- Ta$_3$HfSi$_2$ (Fmm2, No. 42), neutral Ta vacancy (next to 3 Hf, 4 Si and 8 Ta), simulation box of 36 atoms: r²SCAN density of states within about 0.4 eV of the Fermi level 0.508 states/eV per atom
- TaCo3 (P63/mmc), Cu substituting for Co, 1 in 18: PBEsol (remark: doubtful: the average over energy may be far from the value at the Fermi level itself, and can even change the other way) density of states within about 0.4 eV of the Fermi level 1.032 states/eV per atom
- BiIn$_5$Mg$_2$ (Pbam, No. 55): PBEsol density of states within about 0.4 eV of the Fermi level 0.449 states/eV per atom
- Ti2Ni (I4/mcm), neutral Ni-on-Ti antisite, 24-atom cell: HSE06 density of states within about 0.4 eV of the Fermi level 0.840 states/eV per atom
- Rh2Al5 (P63/mmc): SCAN density of states within about 0.4 eV of the Fermi level 0.168 states/eV per atom
- Sn$_4$Ag$_3$AuBa$_2$ (P-4m2, No. 115), neutral Ba vacancy, simulation box of 30 atoms: HSE06 density of states within about 0.4 eV of the Fermi level 0.431 states/eV per atom
- Sc$_2$Ge$_3$Te$_6$ (Cm, No. 8), Se incorporated on the Te sublattice (site 3 of 6), substitution level 1/18: r²SCAN density of states within about 0.4 eV of the Fermi level 0.201 states/eV per atom
- TiPt3Te8 (P-3m1), neutral Ti-on-Pt antisite (site 1 of 2), 36-atom cell: optPBE-vdW density of states within about 0.4 eV of the Fermi level 0.573 states/eV per atom